DFT-PBEsol gives 0.7 um Al<sub>3</sub>InP<sub>4</sub> (dopant conc. 3E+16 cm-3) a ΔE<sub>f</sub> relative to the binaries of 8.6 meV/atom.

DFT-PBEsol gives a layer of wurtzite-phase GaP 20 micrometres thick containing 4 × 10¹⁵ dopants per cubic centimetre a ΔE<sub>f</sub> relative to the binaries of 5.8 meV/atom.

DFT-PBEsol gives a 0.95 µm AlGaAs<sub>2</sub> film with a doping density of 1 × 10^15 cm^-3 a ΔE<sub>f</sub> relative to the binaries of 4.4 meV/atom.

DFT-PBEsol gives GaIn<sub>3</sub>As<sub>4</sub> (strain: −1.3%) a ΔE<sub>f</sub> relative to the binaries of 13.2 meV/atom.

DFT-PBEsol predicts that 5 µm of 3C-BP, doped to 1e17 cm⁻³ has a ΔE<sub>f</sub> relative to the binaries of 0.0 meV/atom.

DFT-PBEsol predicts that 4H-AlN (thickness 20 µm, doping 4e15 cm⁻³) has a ΔE<sub>f</sub> relative to the binaries of 12.0 meV/atom.